Computed values

compound; case; functional; remark; result
Fd-3m silicon host with antimony impurities at 3.12% occupancy of the Si site (1.5×10²¹ cm⁻³); neutral dopants in a periodic supercell, undoped r2SCAN lattice parameters, without SOC; LAK on r2SCAN geometries; not checked against measurements; "Fermi energy referenced to the CBM (RBA, dopant-free host, same electron density) 0.341 eV; Fermi-level density of states N(EF) for the same number of electrons in rigid host bands 8.1e+21 per eV per cm³"
clean W(110); "HfCl4 adsorbed on a full inhibitor layer of diethyl sulfide (bound by Et2S → C2H5S* + C2H5*; 2.7 per nm²), less one molecule per cell,, lateral cell area: 1.48 nm²"; rev-vdW-DF2//r2SCAN+rVV10; not checked against measurements; molecular adsorption energy (negative if bound) -2.13 eV